Within HSE06 hybrid DFT, Mg2Si3GeO10 in P-1, triclinic is found to have a calculated band gap of 6.18 eV.
Ba5Sb2OTe in P4/mmm, tetragonal was studied in HSE06 hybrid DFT, where its V/N equals 38.5 Å^3/atom.